Q: What does rev-vdW-DF2 give for the reaction RuHCl3* + H* → RuCl3* + H2* on Ru(0001) (remark: this method missed its lab check; only an estimate, as no saddle converged; further bonds break past the saddle)?
A: The ETS − EIS, with the reactants adsorbed separately as the initial state is 1.22 eV.

Task: estimate the RPBE ΔSCF on r²SCAN+rVV10 geometries result for a surface Ru atom (bonded to 6 Al and 4 Ru, and to Cl and Al of the adsorbate; 0.1 Å above the adsorbate-free surface's top heavy atom) beside reacted AlCl3 (split into AlCl2 (on Ru) and Cl (on Al and Ru)) on bare, unpassivated (110) RuAl (adsorbed at a surface density of 1.00 × 10¹⁴ per cm²) (remark: its lab check passed, but had no case like this; its calibration, in a metal, may not carry over; other products may be lower).
Answer: Ru 3d5/2 core-electron binding energy (CEBE) from EF on a scale anchored to one measured line 278.82 eV

Task: estimate the r²SCAN ΔSCF on r²SCAN+rVV10 geometries result for a surface W atom (bonded to 10 W, and to C of the adsorbate; level with the adsorbate-free surface's top heavy atom) beside intact adsorbed HCOOH on bare W(110) surface (adsorbed at a surface density of 0.88 × 10¹⁴ per cm²) (remark: its lab check passed, but had no case like this).
Answer: W 4f7/2 core-electron binding energy (CEBE) from EF on a scale anchored to one measured line 31.09 eV, W 4f7/2 relative binding energy (substrate line set to zero) -0.30 eV, initial-state contribution to the W 4f7/2 core-level shift relative to the substrate peak -0.15 eV and W 4f7/2 XPS shift due to final-state effects, measured from the substrate's own peak -0.15 eV

Task: estimate the LAK on r²SCAN geometries result for an O atom (bonded to 2 Ga and 1 Zn; 3.42 Å from the defect) at an O vacancy (charge +2; the missing O was bonded to 1 In, 1 Ga and 1 Zn; nearest metals In at 2.2 Å, Ga at 2.5 Å, Zn at 2.7 Å, Zn at 3.0 Å and Ga at 3.8 Å) in amorphous mixed oxide of indium, gallium and zinc in the atomic proportions 1:3:2 (remark: such values missed their lab check; a learned potential made the glass; includes a lasting rearrangement of the glass).
Answer: NQCC C_Q for ¹⁷O 3.22 MHz